Computed values

β-Si3N4 [P63/m, no. 176], N_i, charge 0, spin 1/2, about Cs symmetry, nucleus: N with 3 Si at 1.71 to 1.74 Å, 3.7 Å from the atom with the most spin, mean of 2 alike by PBEsol on HSE06 geometries => a_iso(¹⁴N) 5.25 MHz, ¹⁴N dipolar HFCC A_dip (A∥ = A_iso + 2A_dip) 1.47 MHz, quadrupolar coupling constant CQ for nitrogen-14 -2.12 MHz, spin-up minus spin-down electron count in the atom's Voronoi cell 0.027 electrons